First-principles data

Within DFT-PBEsol, a nanosheet of NbSSe (+1% in-plane biaxial strain) (remark: without LO-TO splitting) is found to have a maximum zone-center phonon frequency (no LO-TO splitting) of 365 cm^-1.
GeSi7 in Cm (at a pressure of 1 GPa) was studied in Tersoff (force field) (remark: without LO-TO splitting), where its maximum zone-center phonon frequency (no LO-TO splitting) equals 537 cm^-1.